compound; space group; case; functional; remark; result
N2H4-based thermal ALD of iridium from [Ir(η⁵-C5H5)(1,5-COD)] on Ir(100); -; doses: 10 Pa for 2 s then 100 Pa for 10 s, with 5 s purges, cod: 1,5-cyclooctadiene; a mean-field microkinetic model on RPBE//rev-vdW-DF2 (worse than guessing on published processes); "this model missed its lab check; the model has no sink for the precursor's carbon, so any that stays limits growth; no growth of Ir, with solid C favoured; that may be false, as this functional puts deposition too far uphill"; net Ir growth per cycle (200 °C) 0.00 atoms/nm²
gas-phase conversion of Ti(CH3)Cl3 to Ti(CH3)(OOH)Cl2 via protonolysis by H2O2 with release of HCl; -; -; transition-state theory with Eckart tunneling on r2SCAN-D4//ωB97X-D3(BJ); the same calculation in ωB97M-V missed its lab check on rates; "log10 of the rate constant in cm³ molecule⁻¹ s⁻¹ (100 °C, high-pressure limit) -15.7; log10 of the rate constant in cm³ molecule⁻¹ s⁻¹ (200 °C, high-pressure limit) -15.5; log10 of the rate constant in cm³ molecule⁻¹ s⁻¹ (300 °C, high-pressure limit) -15.3; log10 of the rate constant in cm³ molecule⁻¹ s⁻¹ (400 °C, high-pressure limit) -15.1"
amorphous In-Ga mixed oxide with a molar In-to-Ga ratio of 1:2; -; "In atom (bonded to 6 O; 3.13 Å from the defect) at interstitial H (charge -1; as a hydroxyl; nearest metals Ga at 2.5 Å, Ga at 2.6 Å, In at 2.9 Å, In at 3.1 Å and Ga at 3.3 Å)"; DFT-r2SCAN; "such values missed their lab check, which had only other elements; a learned potential made the glass; it may ionize in a larger cell; metals trap two of the electrons, and in HSE06 such forms are almost never as stable as charge +1"; "quadrupole coupling C_Q of ¹¹⁵In 230 MHz; field-gradient asymmetry η 0.55"
AlTi2N; P6_3/mmc, no. 194; Sc_Al defect; PBEsol on r2SCAN geometries; not checked against measurements; solution energy (against bulk Sc and bulk Al) 1.17 eV
gas-phase ligand exchange between RuOF4 and SiH(CH3)3 to form RuH(O)F3 and SiF(CH3)3; -; -; r2SCAN-D4//ωB97X-D3(BJ); "not checked against measurements; a species has a lower, rearranged form"; reaction enthalpy at 298 K -167.6 kJ/mol
interface-adjacent O vacancy for o-HfO2(100) on a-SiO2; -; 3.0 Å into the amorphous SiO2 from interface 1, at a site bonded to 2 Si; TASK; "one site in one model; the same calculation in HSE06 missed its lab check"; transition level above valence band of orthorhombic HfO2 (+2/0) 1.81 eV
(001)-oriented polar orthorhombic Hf0.5Zr0.5O2 (space group Pca2_1) between short-circuited (110)-oriented tungsten electrodes; -; 8 cation planes thick, ordered alloy, bcc W strained to fit the film, abrupt single-domain model, polarization counted from cubic fluorite, with Ru in place of the metal of the electrode's first plane at its top interface, polarized away from the top interface; TASK on r2SCAN+rVV10 geometries; not checked against measurements; shift of the top interface's electron barrier from the unmodified interface's 0.40 eV
single Rh adatom at an A step (with a square microfacet) of Ag(111); -; -; transition-state theory on r2SCAN+rVV10; "this method missed its lab check on barriers; the adatom is metastable, as it's lower once it enters or rearranges the surface"; rate per path of hopping on the terrace (25 °C) 5.1e+10 s⁻¹
diamond-cubic germanium; -; S_Ge-V_Ge pair, at the measured lattice, charge +1, spin 1/2, about Cs symmetry, nucleus: Ge with 4 Ge at 2.44 to 2.47 Å, 4.19 Å from the atom with the most spin, mean of 2 alike; PBEsol on HSE06 geometries; "probably depends on the cell's size; sensitive to the k-mesh"; net spin on the atom (in its Voronoi cell) 0.031 electrons
amorphous In-Zn mixed oxide with a molar In-to-Zn ratio of 1:3; -; "Zn atom (bonded to 4 O; 3.05 Å from the defect) at interstitial H (charge -1; as a hydroxyl; nearest metals Zn at 2.4 Å, Zn at 2.4 Å, Zn at 2.7 Å, Zn at 2.8 Å and Zn at 2.9 Å)"; DFT-r2SCAN; "such values missed their lab check; a learned potential made the glass; it may ionize in a larger cell; metals trap two of the electrons, and in HSE06 such forms are almost never as stable as charge +1; includes a lasting rearrangement of the glass"; "quadrupole coupling C_Q of ⁶⁷Zn -15.9 MHz; field-gradient asymmetry η 0.38"
bare monoclinic ZrO2(-111); -; "surface O atom (bonded to 2 Zr, and to Br of the adsorbate; 0.1 Å above the adsorbate-free surface's top heavy atom) beside reacted Br2 (split into Br (on Zr) and Br (on O and Zr)), coverage 0.75 per nm²"; PBEsol ΔSCF on r2SCAN+rVV10 geometries; "its lab check passed, but had no case like this; other products may be lower"; "core-level O 1s binding energy (from the vacuum level of the adsorbate-free surface, calibrated to one measured line) 536.30 eV; core-level O 1s binding-energy shift (relative to the substrate's own line) 0.96 eV"
clean Pt(111) surface; -; "Cl atom (in ClH2Si; bonded to Si, and to Pt of the surface) of the adsorbed product of the step SiH2Cl2 → SiH2Cl* + Cl*, coverage 0.94 per nm²"; r2SCAN on r2SCAN+rVV10 geometries; "the program warned about the relaxation's electronic state; the product may have lower forms"; "Bader charge of Cl (ground state) -0.65 e; Bader charge of Cl (with the core hole, counting its charge) -0.06 e; adsorbate's gain of Bader electrons with the core hole (which overstates the charge transfer) 0.55"